Calculated properties

tetragonal PtAl₂ (space group I4/mcm)
functional: r²SCAN
near-Fermi-level density of states (DOS, window half-width ≈ 0.2 eV): 0.349 states/eV per atom

orthorhombic TiIrO₄ (space group Cmmm), (010)-oriented surface, 9.7 Å thick
functional: r²SCAN
near-Fermi-level density of states (DOS, window half-width ≈ 0.2 eV): 0.456 states/eV per atom

VO₂(R), (100)-oriented surface, 13.7 Å thick
functional: PBE
near-Fermi-level density of states (DOS, window half-width ≈ 0.2 eV): 0.456 states/eV per atom
spin polarization around the Fermi energy: 96.82 %
maximum site-projected spin moment: 0.993 μ_B

monoclinic NiAl₃ (space group C2/m), (010)-oriented surface, 5.6 Å thick
functional: WC
near-Fermi-level density of states (DOS, window half-width ≈ 0.2 eV): 0.594 states/eV per atom

GaBi (space group P4/nmm)
functional: PBE
remark: doubtful
near-Fermi-level density of states (DOS, window half-width ≈ 0.2 eV): 0.241 states/eV per atom

monoclinic NiAl (space group C2/m), (100)-oriented surface, 16.0 Å thick
functional: vdW-DF-C09
near-Fermi-level density of states (DOS, window half-width ≈ 0.2 eV): 0.575 states/eV per atom

L12 PtNi3 (space group Pm-3m), (111) surface, 8.4 Å film
functional: LDA
near-Fermi-level density of states (DOS, window half-width ≈ 0.2 eV): 1.905 states/eV per atom
spin polarization around the Fermi energy: -65.77 %
maximum site-projected spin moment: 0.687 μ_B

tetragonal Pb₄SiGe (space group P4/mmm), (101)-oriented surface, 12.4 Å thick
functional: PBE
near-Fermi-level density of states (DOS, window half-width ≈ 0.2 eV): 0.524 states/eV per atom

In, film, in (100) orientation,, thickness ~8 Å, Ag replacing the outermost In atoms
functional: PBE
remark: doubtful
near-Fermi-level density of states (DOS, window half-width ≈ 0.2 eV): 0.494 states/eV per atom

hexagonal CaGa₂ (space group P6₃/mmc)
functional: PBE
near-Fermi-level density of states (DOS, window half-width ≈ 0.2 eV): 0.140 states/eV per atom

B20 NiSi
functional: PBE
near-Fermi-level density of states (DOS, window half-width ≈ 0.2 eV): 0.347 states/eV per atom

Fe2P-type Pt₂Ge, (101̄0)-oriented surface, 17.6 Å thick
functional: SCAN
near-Fermi-level density of states (DOS, window half-width ≈ 0.2 eV): 0.245 states/eV per atom

rhombohedral TiVC₂ (space group R3̄m)
functional: LDA
near-Fermi-level density of states (DOS, window half-width ≈ 0.2 eV): 0.415 states/eV per atom
Fermi-surface average of vF: 4.108 10⁵ m/s

hexagonal HgSn₃ (space group P6₃/mmc), (0001)-oriented surface, 8.2 Å thick
functional: PBE
remark: doubtful
near-Fermi-level density of states (DOS, window half-width ≈ 0.2 eV): 0.553 states/eV per atom

tetragonal WSi₂, (110)-oriented surface, 11.3 Å thick
functional: PBE
near-Fermi-level density of states (DOS, window half-width ≈ 0.2 eV): 0.476 states/eV per atom

rhombohedral Si₂CGe (space group R3m), (112̄0)-oriented surface, 7.0 Å thick
functional: revPBE
near-Fermi-level density of states (DOS, window half-width ≈ 0.2 eV): 0.212 states/eV per atom

hexagonal TaN (space group P6̄m2), (112̄0)-oriented surface, 4.4 Å thick
functional: r²SCAN
near-Fermi-level density of states (DOS, window half-width ≈ 0.2 eV): 0.945 states/eV per atom

NiCuAl2 (space group P4/mmm), (110) surface, 8.3 Å film
functional: LDA
near-Fermi-level density of states (DOS, window half-width ≈ 0.2 eV): 0.371 states/eV per atom

orthorhombic LiYAlSi₂ (space group Imm2), (100)-oriented surface, 6.0 Å thick
functional: PBEsol
near-Fermi-level density of states (DOS, window half-width ≈ 0.2 eV): 0.534 states/eV per atom

monoclinic WMo₃ (space group C2/m), (100)-oriented surface, 4.4 Å thick
functional: PBEsol
remark: doubtful
near-Fermi-level density of states (DOS, window half-width ≈ 0.2 eV): 0.935 states/eV per atom

trigonal TaWN₂ (space group P3m1), (112̄0)-oriented surface, 9.1 Å thick
functional: vdW-DF2
near-Fermi-level density of states (DOS, window half-width ≈ 0.2 eV): 0.420 states/eV per atom

hexagonal HfTiN₂ (space group P6̄m2), (112̄0)-oriented surface, 4.5 Å thick
functional: PBE
near-Fermi-level density of states (DOS, window half-width ≈ 0.2 eV): 0.657 states/eV per atom

trigonal TaNb₂Ru₉ (space group P3̄m1), (0001)-oriented surface, 20.0 Å thick
functional: PBEsol
near-Fermi-level density of states (DOS, window half-width ≈ 0.2 eV): 1.086 states/eV per atom

cubic LiMg₂Pt (space group Fm3̄m)
functional: PBEsol
near-Fermi-level density of states (DOS, window half-width ≈ 0.2 eV): 0.365 states/eV per atom
Fermi-surface average of vF: 8.133 10⁵ m/s

TaW, (010) film, about 9 Å thick ({110} on the underlying cubic axes), with Nb for the outermost Ta
functional: PW91
near-Fermi-level density of states (DOS, window half-width ≈ 0.2 eV): 0.768 states/eV per atom

γ-Ni, (110)-oriented surface, 18.4 Å thick
functional: r²SCAN
near-Fermi-level density of states (DOS, window half-width ≈ 0.2 eV): 1.197 states/eV per atom
spin polarization around the Fermi energy: -74.06 %
maximum site-projected spin moment: 0.909 μ_B

L10 NiFe (space group P4/mmm), (101) surface, 6.1 Å film
functional: PBEsol
near-Fermi-level density of states (DOS, window half-width ≈ 0.2 eV): 0.916 states/eV per atom
spin polarization around the Fermi energy: -63.44 %
maximum site-projected spin moment: 2.740 μ_B

cubic Fe (space group Fm3̄m)
functional: r²SCAN
remark: doubtful
near-Fermi-level density of states (DOS, window half-width ≈ 0.2 eV): 1.540 states/eV per atom
Fermi-surface average of vF: 3.872 10⁵ m/s

monoclinic PtPdSi (space group C2/m), (100)-oriented surface, 13.1 Å thick
functional: r²SCAN
near-Fermi-level density of states (DOS, window half-width ≈ 0.2 eV): 0.263 states/eV per atom

Ni₃Pd, film, in (111) orientation,, ~8 Å thick
functional: PBEsol
near-Fermi-level density of states (DOS, window half-width ≈ 0.2 eV): 1.838 states/eV per atom
spin polarization around the Fermi energy: -81.94 %
maximum site-projected spin moment: 0.773 μ_B

tetragonal MoGeSi (space group I4mm), (110)-oriented surface, 11.6 Å thick
functional: LDA
near-Fermi-level density of states (DOS, window half-width ≈ 0.2 eV): 0.597 states/eV per atom

orthorhombic Pt₂Ge₃ (space group Pnma), (001)-oriented surface, 9.3 Å thick
functional: optB88-vdW
near-Fermi-level density of states (DOS, window half-width ≈ 0.2 eV): 0.338 states/eV per atom